{"compound": "MoNbSe₃Te", "system": "free-standing 2D crystal", "method": "r²SCAN", "mean distance to the nearest neighbour [Å]": 2.583, "height between the outermost atoms [Å]": 3.523, "lattice constant a [Å]": 3.472, "lattice constant b [Å]": 6.002, "mean distance from the Nb site to its 6 nearest neighbours [Å]": 2.625}
{"compound": "Nb₂HfN₃", "space_group": "P3̄m1, trigonal", "method": "GGA-PBEsol", "density [g/cm³]": 10.45, "mean distance to the nearest neighbour [Å]": 2.204, "lattice constant a [Å]": 3.118, "lattice constant c [Å]": 7.671, "mean distance from the Hf site to its 6 nearest neighbours [Å]": 2.209}
{"compound": "TaWMo6", "space_group": "Pm", "system": "-1% biaxial strain in the (001) plane", "method": "GGA-PBEsol", "volume [Å³/atom]": 15.5}
{"compound": "CuCoSi₂As₂", "space_group": "R3m, rhombohedral", "method": "SevenNet-l3i5 (machine-learned potential)", "elastic constant C44 [GPa]": 13.98}
{"compound": "Mo2Co2Ni", "space_group": "I4/mmm", "method": "GGA-PBEsol", "volume [Å³/atom]": 12.3}
{"compound": "InAgTe2", "space_group": "P-421m", "system": "+4.5% biaxial strain in the (100) plane", "method": "GGA-PBE", "energy relative to the unstrained cell [meV/atom]": 14.26, "mean in-plane stress, positive in tension [GPa]": 1.556}
{"compound": "PbSn₃SeS₃", "space_group": "Pm3̄m, cubic", "method": "r²SCAN", "energy relative to the P4/mmm order [meV/atom]": -7.736}
{"compound": "ScAuSe₂", "space_group": "P3m1, trigonal", "method": "GGA-PBEsol", "volume [Å³/atom]": 24.6}